DFT results

crystal; space group; theory; result
CsNp(SO4)2; P21/c, monoclinic; r2SCAN+U; net magnetization 0.25 T
Ba3Ag4In4; C2/m, monoclinic; DFT-r2SCAN; "average net Bader charge per Ba atom 1.27 e; average net Bader charge per Ag atom -0.65 e; average net Bader charge per In atom -0.30 e"
cubic GeV4S8; -; DFT-r2SCAN; "bulk/shear modulus ratio 1.38; longitudinal wave velocity 5.76 km/s; speed of sound (transverse waves) 3.50 km/s; Debye sound velocity vD 3.86 km/s; Debye temperature θD 438 K; κL,min 1.0 W m⁻¹ K⁻¹"
Heusler Ir2MnGa; -; DFT-r2SCAN; magnetization M 0.00 μ_B/atom
CuAuGa2Te4; I-4, tetragonal; DFT-r2SCAN; r²SCAN energy gap without spin-orbit interaction 0.39 eV
SrCuCrS3; P21/m; DFT-r2SCAN; bulk modulus B 67 GPa
Mn3Al2Si3; P-1, triclinic; DFT-r2SCAN; "slope of ln(magnetic moment) vs. ln(volume) 2.89; bulk modulus B 130 GPa"
Ba3La2(CO3)5F2; C2/m, monoclinic; DFT-r2SCAN; "energy above the hull (EAH) 0.0 meV per atom; cohesive energy 6.25 eV per atom; D_calc 4.70 g/cm^3"